CuAu (R$\bar{3}$m, #166)
functional: LAK
near-Fermi-level density of states (DOS, window half-width ≈ 0.2 eV): 0.296 states/eV per atom
mean Fermi speed: 11.94 10⁵ m/s

ZnCdSi$_{2}$SbP$_{3}$ (P1, #1)
functional: DFT-r2SCAN
atomic volume: 22.0 Å³ per atom

Cd$_{2}$KCsSPo$_{2}$ (Cm, #8), (001) plane strained biaxially by +3.6%
functional: DFT-HSE06
longest center-to-vertex distance in the S coordination polyhedron: 2.542 Å
lattice strain Δd/d$_{0}$ of the (001) planes: -3.238 %

SbNTe (P2$_{1}$/c, #14), (001) plane strained biaxially by +1%
functional: rVV10
remark: doubtful: the cells may differ in a second way, such as a distortion that only some of them made, so their differences needn't come from the stated change
E$_{strain}$: -1.015 meV atom⁻¹